At the r²SCAN level, ordered CsHg₀.₅Zn₁.₅F₆ [C2/m] shows a formation energy per atom of -2.31 eV atom⁻¹.
At the r²SCAN level, CrB-type ZrPd shows an energy width ΔE of the hyperbolic window of 0.00 eV and a mean imaginary dielectric constant ε₂ due to interband transitions at wavelengths of 800 to 2500 nm of 43.